Simulation summary

WC predicts that SnCd$_{3}$Se$_{4}$ [I$\bar{4}$2m] has a directionally averaged hole effective mass (harmonic mean) of 0.749 m0. r2SCAN+D3(BJ) gives a two-dimensional crystal of ZrSnS$_{3}$Se [Pmn2$_{1}$] (3-layer) (remark: doubtful) a VBM depth below vacuum of 6.60 eV. r2SCAN+rVV10 predicts that ZrPd$_{2}$Cu [Pmmn] has a density of states N(E) averaged over approximately E$_{F}$ ± 0.2 eV of 0.382 states/eV per atom. DFT (LDA) gives a (110)-oriented AuCu surface [Pm$\bar{3}$m] (8.6-Å-thick slab) (remark: doubtful: it includes the strain energy of another functional's geometry) a surface energy of 1.44 J/m2. DFT-HSE06 predicts that the (010) surface of CuZnGaSe3 [Cm] (5.9 Å film) has a calculated minimum direct band gap of 2.102 eV. SOGGA11 gives a Ga-for-Co substitution (Ga$_\text{Co}$) in gamma′-TaCo$_{3}$ (on 1 of 24 sublattice sites) a density of states N(E) averaged over approximately E$_{F}$ ± 0.4 eV of 1.131 states/eV per atom. r2SCAN+SOC gives a Cd-for-Ag substitution (Cd$_\text{Ag}$) (site 3 of 3) in Ag$_{3}$Cu [P4/nmm] (on 1 of 24 sublattice sites) (remark: doubtful: it includes the strain energy of another functional's geometry) a substitution energy of -0.22 eV. DFT-PBEsol gives Fe2CoPtB2 [Fmm2] a lattice parameter a of 4.318 angstrom, a cell parameter along the b axis of 7.154 angstrom, a lattice constant c of 7.430 angstrom, a crystallographic density D$_{x}$ of 11.21 g cm⁻³, a nearest-neighbor distance averaged over all atoms of 2.172 angstrom and a minimum distance between any two atoms of 2.159 angstrom.